Formula & Symmetry & Case & Theory & Remark & Result \\
\hline
lithium metaantimonate & R-3, #148 & - & optB86b-vdW & - & ΔE_f -1.77 eV atom⁻¹ \\
Zn2NBr & Pna21, #33 & - & r2SCAN & - & mean atomic volume 18.0 Å³/atom \\
NaInF4 & P2/c, #13 & - & HSE06 & - & ΔE_f -2.74 eV atom⁻¹ \\
Ta4NiP & P4/nbm & no spin & r2SCAN+rVV10 & - & mean atomic volume 15.3 Å³/atom \\
La2MgNiO6 & R-3, #148 & - & PBE & - & density 6.47 g/cm3; energy above the convex hull of competing phases -44 meV atom⁻¹; cohesive energy of the solid 5.86 eV atom⁻¹ \\
Sr3Ni4Pt2Zn6 & I4/mmm, #139 & - & r2SCAN+rVV10 & - & density 7.93 g/cm3; cohesive energy of the solid 3.52 eV atom⁻¹; N(E_F) 0.397 per eV per atom \\
MnCr2TeS3 & Cm, #8 & - & r2SCAN & - & site magnetic moment (max.) 4.30 μ_B; magnetisation μ_0M 0.93 T; energy advantage of parallel spin alignment over the best alternative arrangement 15 meV per magnetic atom \\
Na2LiGaP2 & P-4m2, #115 & - & HSEsol & - & ΔE_f -0.59 eV atom⁻¹ \\
Mn7O8 & Fm-3m, #225 & - & r2SCAN & - & site magnetic moment (max.) 4.17 μ_B; magnetisation μ_0M 0.21 T; energy advantage of parallel spin alignment over the best alternative arrangement -94 meV per magnetic atom \\
AgScSe2 & P-3m1 & - & r2SCAN+rVV10 & - & computed smallest valence-to-conduction band separation at the same k-point 1.43 eV \\
chalcopyrite In0.5Al0.5As & - & - & HSE06 & - & computed smallest valence-to-conduction band separation at the same k-point 1.58 eV \\
Co3Fe2Cl12 & P-31m & - & r2SCAN+U & - & site magnetic moment (max.) 4.06 μ_B; magnetisation μ_0M 0.03 T; energy advantage of parallel spin alignment over the best alternative arrangement -1 meV per magnetic atom \\
LiTlCl2 & Cmcm, #63 & - & r2SCAN & - & magnetization M 0.00 μB/atom \\
Li4Ag2In & C2/m, #12 & - & PBEsol & - & ΔE_f -0.23 eV atom⁻¹ \\
Na2Co3Al2O9 & C2/m, #12 & - & r2SCAN+U & the magnetic order is undecided & site magnetic moment (max.) 1.05 μ_B; magnetisation μ_0M 0.07 T; energy advantage of parallel spin alignment over the best alternative arrangement 0.0 meV per magnetic atom \\
Ga2Ge2Se & I41/amd, #141 & - & r2SCAN & - & mean atomic volume 23.7 Å³/atom \\
Li3Co2(PO4)(P2O7) & P1 & - & r2SCAN+U & - & density 2.95 g/cm3; energy above the convex hull of competing phases 34 meV atom⁻¹ \\
Mg(OH)2·H2O & Cc & - & r2SCAN+D3 & - & ΔE_f -1.56 eV atom⁻¹ \\
Li5AlS4 & Pm, #6 & - & HSE06 & - & computed E_gap 3.82 eV \\
Hf3Pt4 & R-3, #148 & temperature: 1200 & PET-MAD & - & mean linear thermal expansion coefficient from 300 to 1200 K by molecular dynamics with a universal interatomic potential 11.0 ppm/K \\
La3TlAs & Cmcm, #63 & - & r2SCAN & - & mean atomic volume 34.4 Å³/atom \\
Ru4Al3B2 & P4/mmm, #123 & - & r2SCAN & - & density 7.99 g/cm3; energy above the convex hull of competing phases -51 meV atom⁻¹; cohesive energy of the solid 6.01 eV atom⁻¹; N(E_F) 0.25 per eV per atom \\
Nb2Ni3Ga & P63/mmc, #194 & - & r2SCAN & - & magnetization M 0.44 μB/atom \\
LiCo2CrO4 & C2/m, #12 & - & r2SCAN+U & - & ΔE_f -1.78 eV atom⁻¹ \\
Mn3AsBr3 & Pm-3m, #221 & - & r2SCAN+U & - & density 4.81 g/cm3 \\
Zr5AlSb3 & P63/mcm, #193 & - & r2SCAN & - & energy liberated on incorporation of H2 0.96 eV per molecule; first-step H2 uptake by mass 0.36 % \\
Sm3Tl5 & Cmcm & - & r2SCAN & 4f levels left out & computed E_gap 0.00 eV \\
aluminium molybdate & R-3c, #167 & - & G0W0 with the Bethe-Salpeter equation (from r2SCAN) & - & computed optical band gap (G0W0-BSE) 4.34 eV; lowest direct exciton energy (G0W0+BSE) 4.38 eV; computed electron–hole binding energy counted in the optical gap E_opt 2.24 eV \\
RhOF & Pmmn, #59 & - & r2SCAN+D4 & - & density 6.65 g/cm3 \\
GdIrSi3 & I4mm, #107 & - & r2SCAN & - & magnetization M 0.00 μB/atom \\
Y2MgMnO6 & P21/c, #14 & - & r2SCAN+U & the magnetic order is undecided & site magnetic moment (max.) 2.60 μ_B; magnetisation μ_0M 0.32 T; energy advantage of parallel spin alignment over the best alternative arrangement 0.0 meV per magnetic atom \\
FeC4N3 & P-1, #2 & - & r2SCAN+rVV10 & - & cohesive energy of the solid 5.78 eV atom⁻¹ \\